Computed values

We ran rVV10 on a neutral Se vacancy (3-fold site) in Zr5P2Se4 in C2/m (33-atom cell) and found that its mean outward shift of the defect site's first shell of neighbours is 0.147 Å and its largest shift of a host atom is 0.148 Å.
When a (101)-oriented PbCaBa surface in P4/nmm, no. 129 (8.9 Å thin film) is calculated with rev-vdW-DF2, the electron affinity is 3.59 eV.
We ran DFT (PBEsol) on the (110) surface of K3BAs2 in C2/c (6.3 Å film) and found that its theoretical band gap is 1.28 eV.
When Al<sub>3</sub>GaAsPSb<sub>2</sub> in Cm, no. 8 is calculated with MS2, the hole mass (harmonic mean over directions) is 0.211 m_e.
We ran r²SCAN+rVV10 on a (11-20)-oriented PbPdF<sub>6</sub> surface in R-3m, no. 166 (7.3 Å thin film) and found that its ionization potential is 8.82 eV.
We ran r2SCAN meta-GGA on a Si<sub>B</sub> center (site 3 of 4) in Ga<sub>2</sub>B<sub>4</sub>As<sub>3</sub>Sb<sub>3</sub> in P3m1, no. 156 (1 out of 12) and found that its substitution energy is 1.19 eV.
We ran SOGGA on a (110)-oriented Hf<sub>6</sub>N<sub>5</sub> surface in C2/m, no. 12 (4.6 Å thin film) and found that its work function is 3.60 eV.
We ran r2SCAN meta-GGA on Al<sub>5</sub>Ni<sub>3</sub>Ru<sub>2</sub> in Cmmm, no. 65 and found that its formation energy is -0.72 eV/atom.
When Zn substituting for Si in NpPd2Si2 in I4/mmm (1 in 10) is calculated with PBEsol+SOC (remark: not the ground state), the density of states within about 0.4 eV of the Fermi level is 1.448 states/eV per atom, the net spin moment of the cell is 16.75 μB, the largest spin moment on one atom is 3.138 μB and the largest orbital moment on one atom, in size is 3.169 μB.
We ran r2SCAN meta-GGA on AuZr<sub>2</sub>C in Cmcm, no. 63 and found that its lattice constant a is 3.277 Å, its lattice constant b is 17.31 Å, its lattice constant c is 4.697 Å, its density is 9.758 g/cm³, its mean distance to the nearest neighbour is 2.423 Å and its shortest distance between two atoms is 2.294 Å.
When a sheet of GaCl in C2/m (2 layers) is calculated with HSE06+D3, the theoretical band gap is 1.48 eV.
When a V<sub>Al</sub> (q = 0) center (site 3 of 5) in Al<sub>8</sub>CoTi<sub>3</sub> in P2/m, no. 10 (24-site supercell) is calculated with EV93, the density of states within about 0.4 eV of the Fermi level is 0.569 states/eV per atom.
When a (100)-oriented uranium borocarbide surface in Cmcm, no. 63 (5.4 Å thin film) is calculated with DFT (PBEsol), the surface energy is 3.03 J/m2.
When the (100) surface of IrRhCo2 in I-4m2 (7.2 Å film) is calculated with vdW-DF-cx, the magnetic moment is 0.95 μB/atom.
When a (11-20)-oriented Sn<sub>2</sub>Pd<sub>4</sub>ScY surface in R-3m, no. 166 (11.6 Å thin film) is calculated with HSE06 hybrid DFT, the work function is 3.70 eV.
When a V<sub>Cu</sub> (q = 0) center in CuAuBa<sub>2</sub> in Pmc2<sub>1</sub>, no. 26 (32-site supercell) is calculated with r2SCAN meta-GGA, the density of states within about 0.4 eV of the Fermi level is 0.686 states/eV per atom.
When a (100)-oriented Ga<sub>2</sub>Au<sub>2</sub>Y surface in I4/mmm, no. 139 (6.0 Å thin film) is calculated with r2SCAN meta-GGA, the density of states within about 0.2 eV of the Fermi level is 0.623 states/eV per atom.
We ran r2SCAN meta-GGA on a (101)-oriented Rh<sub>2</sub>FeTi<sub>3</sub> surface in P4/mmm, no. 123 (11.2 Å thin film) and found that its work function is 3.52 eV.
We ran HSE06 hybrid DFT on a (110)-oriented CuPd<sub>2</sub>Fe surface in P4/mmm, no. 123 (7.7 Å thin film) and found that its largest spin moment on one atom is 3.550 μB.
When a (100)-oriented GaPt<sub>3</sub>Fe surface in C2/c, no. 15 (8.7 Å thin film) is calculated with r²SCAN+rVV10, the surface energy is 1.89 J/m2.
When a Ga<sub>Pb</sub> center in PbPdTi in F-43m, no. 216 (1 out of 8) is calculated with DFT-LDA (remark: doubtful: it includes the strain energy of another functional's geometry), the substitution energy is -0.25 eV.
When a neutral As vacancy (site 3 of 3) in In8PAs3Sb4 in Pm (32-atom cell, from the pure elements) is calculated with MS0 (remark: doubtful: it includes the strain energy of another functional's geometry), the formation energy is 2.42 eV.
When In3GaSb2As2 in Amm2 is calculated with PET-MAD-S 1.6 (machine-learned potential), the longitudinal speed of sound in a polycrystal is 3.615 km/s, the transverse speed of sound in a polycrystal is 1.784 km/s and the elastic Debye temperature is 188.4 K.
When YBiO4 in I41/amd is calculated with DFT (PBEsol), the electron effective mass is 0.22 m_e.
When Se substituting for As (site 4 of 4) in In3Ga3As4Sb2 in Pm (1 in 8) is calculated with HSE06 hybrid DFT, the theoretical gap between filled and empty levels is 0.000 eV.
We ran r2SCAN meta-GGA on a V<sub>Se</sub> (q = 0) center (next to 3 Cu and 1 Pd) in Cu<sub>2</sub>PdSe<sub>4</sub> in Imma, no. 74 (relative to the pure elements, supercell of 28 atoms) and found that its formation energy is 0.82 eV.
When a (100)-oriented SnNi<sub>2</sub>Pu<sub>2</sub> surface in P4/mbm, no. 127 (7.0 Å thin film) is calculated with DFT (PBEsol) (remark: not the ground state), the work function is 3.03 eV.
We ran r2SCAN meta-GGA on Ag<sub>5</sub>ZrMg<sub>4</sub> in P4/mmm, no. 123 and found that its theoretical band gap is 0.00 eV.
When a V<sub>Nb</sub> (q = 0) center in AlNb<sub>2</sub> in I4/mcm, no. 140 (24-site supercell) is calculated with r2SCAN meta-GGA, the mean outward shift of the defect site's first shell of neighbours is -0.240 Å and the largest shift of a host atom is 0.446 Å.
When a (010)-oriented Zn<sub>2</sub>HgS<sub>3</sub> surface in Fdd2, no. 43 (11.7 Å thin film) is calculated with BEEF-vdW, the electron affinity is 4.60 eV.
We ran r2SCAN meta-GGA on a Co<sub>Cr</sub> center in NiCrSrP<sub>2</sub> in I-4m2, no. 119 (1 out of 5) and found that its density of states within about 0.4 eV of the Fermi level is 0.522 states/eV per atom.
When Bi2Sb2SeTe5 in C2/m is calculated with HSE06+D3(BJ), the theoretical widest gap near the Fermi level is 0.377 eV and the theoretical gap between filled and empty levels is 0.377 eV.